Simulation summary

At the r²SCAN level, BaNiH4 (Cmcm, #63) shows a ρ of 4.83 g/cm³, an energy relative to competing phases of 33 meV/atom, a cohesive energy per atom of 3.06 eV atom⁻¹ and an electronic density of states at the Fermi level N(EF) of 0.03 per eV per atom. At the r²SCAN+rVV10 level, In7Te (Fm-3m, #225) shows a ρ of 7.06 g/cm³, an energy relative to competing phases of 90 meV/atom, a cohesive energy per atom of 2.64 eV atom⁻¹ and an electronic density of states at the Fermi level N(EF) of 0.38 per eV per atom. According to r²SCAN, the (001) surface of Ta5Mo6Fe (Immm) has a surface energy of 2.78 J m⁻². According to AFQMC on cohesion (with the RPA's size correction), SrGe(BO3)2 (R-3, #148) has an AFQMC atomization energy per atom of 6.063 eV atom⁻¹ and a relative correlation contribution to the cohesive energy of 31 %.